Calculations on CuP₂SbZr₂ (#160) with r²SCAN yield a net spin moment of 0.00 μ_B/atom. Calculations on LaRuGa (P4/nmm) with r²SCAN yield a net spin moment of 0.00 μ_B/atom. Calculations on GaO₁₂Ti₄V (#1) with r²SCAN+rVV10 yield a net spin moment of 0.00 μ_B/atom. With r²SCAN, we obtain for BiB3O6 (Pca21) a net spin moment of 0.00 μ_B/atom. With r²SCAN, we obtain for CsF₆NiRb (#216) a net spin moment of 0.00 μ_B/atom. Calculations on Os₂Si₂Sm (#139) with r²SCAN (remark: 4f moments left out) yield a net spin moment of 0.00 μ_B/atom. Calculations on F₈GaSb (#12) with r²SCAN yield a net spin moment of 0.00 μ_B/atom. With GGA-PBE, we obtain for BaOs2SiP (I4mm) a net spin moment of 0.00 μ_B/atom.